| compound | space group | method | result |
|---|---|---|---|
| ZrNiAl<sub>2</sub> | Cmcm | r²SCAN | computed energy gap 0.0 eV |
| Lu<sub>3</sub>CuO<sub>5</sub> | R3m | r²SCAN | heat of formation -3.2 eV per atom |
| Rb3Au2 | P4/mbm | r²SCAN | crystal density 5.36 g cm⁻³; E<sub>coh</sub> 2.07 eV per atom; DOS at the Fermi level 0.41 per eV per atom |
| wurtzite MnO | - | PBE0 | magnetic moment per atom 0.0 μB/atom |
| Pd<sub>9</sub>As | C2/m | PBE | volume per atom 15 Å³ per atom |
| BaHgGeS<sub>4</sub> | Ama2 | r²SCAN+rVV10 | heat of formation -1.0 eV per atom |
| Na<sub>2</sub>HgMoF<sub>4</sub> | I4/mmm | HSE06 | volume per atom 20 Å³ per atom |
| CoPdF<sub>4</sub> | P2<sub>1</sub>/c | r²SCAN+U | heat of formation -1.9 eV per atom |